First-principles data

crystal  symmetry  case  theory  result
Mn5SiB2  I4/mcm  (001) surface  r²SCAN  E_vac − EF 4.6 eV
NiIrO4  Cmmm  -  r²SCAN  bulk modulus B 201 GPa